{"compound": "amorphous phase of In-Ga-Zn-O with 1:1:2 cation stoichiometry", "system": "Zn atom (bonded to 4 O at 1.94 to 2.08 Å), sample 2, generated by quenching, no defect introduced", "method": "r2SCAN with semicore states", "remark": "such values missed their lab check; a learned potential made the glass", "zinc-67 quadrupolar coupling C_Q [MHz]": 24.4}
{"compound": "an O vacancy with added S near the interface of amorphous Al2O3 on amorphous InGaZnO4", "system": "2.4 Å into the amorphous InGaZnO4 from interface 1", "method": "DFT-HSE06", "remark": "one site in one model; not checked against measurements", "binding energy with respect to atomic S (positive = exothermic binding), q = +1 → +1 [eV]": 3.23, "binding energy with respect to atomic S (positive = exothermic binding), q = 0 → 0 [eV]": 4.79}